DFT results

## Al (Fm-3m, no. 225), (111) cleavage through a layer of interstitial O, 3.63 O atoms/nm² (1 per 4 primitive surface cells), charge-neutral supercell, cleaved between atomic layers 2.30 Å apart
r2SCAN+rVV10 on r2SCAN geometries results
remark: not checked against measurements
change in unrelaxed cleavage energy per O atom with respect to the pristine crystal: -0.93 eV
peak cohesive stress in unrelaxed cleavage, approximated by the stress at r2SCAN's peak-stress opening: 10.9 GPa
relative shift of the maximum traction from the pure-crystal value, estimated at the opening of maximum traction in r2SCAN: -22.2 %

## Ru (P63/mmc, no. 194), (0001) cleavage through a layer of interstitial O, 3.95 O atoms/nm² (1 per 4 primitive surface cells), charge-neutral supercell, cleaved between atomic layers 2.13 Å apart
r2SCAN meta-GGA results
remark: not checked against measurements
change in unrelaxed cleavage energy per O atom with respect to the pristine crystal: -2.71 eV
ideal cleavage strength (rigid separation): 34.7 GPa
relative change in peak traction with respect to the pure crystal: -12.5 %